First-principles data

| crystal | symmetry | system | method | remark | E_f [eV] |
|---|---|---|---|---|---|
| TaNbRu6 | I4/mmm | neutral Nb vacancy defect (Vac_{Nb}), 32-atom cell, from the pure elements | r2SCAN+SOC | doubtful: it includes the strain energy of another functional's geometry | 4.31 |